DFT results

- beta-MoSi2 (space group P6_222), point defect P_i: r²SCAN (remark: may be far off, from a poor partition) phosphorus Bader net charge at a total defect charge of +3 -2.36 e, phosphorus Bader net charge at a total defect charge of +1 -1.47 e
- GaN(0001) with adsorbed H, neutral P atom on N's site, 75% H coverage of the top-layer atoms, lateral cell area 1.05 nm²: r²SCAN+rVV10 (remark: includes a rearrangement of the surface) P Bader charge (4th atomic layer) -1.17 e